Calculated properties

Task: estimate the r2SCAN+rVV10 result for C8H8Cl2CoN4 (space group I4122).
Answer: elastic tensor component C11 28.8 GPa, elastic tensor component C12 8.5 GPa, elastic tensor component C13 21.9 GPa, elastic tensor component C33 61.2 GPa, elastic tensor component C44 14.8 GPa and elastic tensor component C66 10.2 GPa

Q: What does DFT (r2SCAN) give for scandium niobate (ScNbO4) (space group I41/a)?
A: The ΔH_f is -3.33 eV per atom.

Q: What does r2SCAN+rVV10 give for UAcCa2S6 (space group R3)?
A: The electron DOS mass m_de is 17 m₀, the effective conduction band density of states (300 K) is 1.7e+21 cm⁻³, the spacing of the two lowest conduction bands in the spin channel of the CBM is 0.02 eV, the hole DOS mass m_dh is 25 m₀, the valence-band effective DOS at 300 K is 3.1e+21 cm⁻³ and the valence-band separation E_v1 − E_v2 within the VBM spin channel is 0.50 eV.

Q: What does DFT (r2SCAN) give for Zn5Cu2Sr5 (space group C2/m)?
A: The interband ε_2 at 0.5 eV is 95, the interband ε_2 at 0.75 eV is 50, the interband ε_2 at 1 eV is 34, the interband ε_2 at 1.25 eV is 22, the interband ε_2 at 1.5 eV is 15 and the interband ε_2 at 2 eV is 7.8.

Task: estimate the r2SCAN+rVV10 result for NpAuRbS3 (space group Cmcm).
Answer: V/N 25.3 A^3/atom

Task: estimate the r2SCAN+rVV10 result for Sc2BaTe4 (space group Pnma).
Answer: normalized first moment of the occupied Te 5p projected density of states about the VBM -2.30 eV

Q: What does r2SCAN shifted to the HSE06 gap give for YBa2HO3 (space group P4/nmm)?
A: The n_∞ is 1.91, the ε_∞ is 3.64, the refractive index n (λ = 589 nm) is 1.95, the birefringence Δn at long wavelengths is 0.034, the birefringence at 589 nm is 0.036 and the Abbe coefficient is 30.

Q: What does DFT (r2SCAN) give for Ir5RhTi2 (space group Amm2)?
A: The real relative permittivity (n² − k²) at 633 nm is 16 and the imaginary dielectric function ε_2(633 nm) is 34.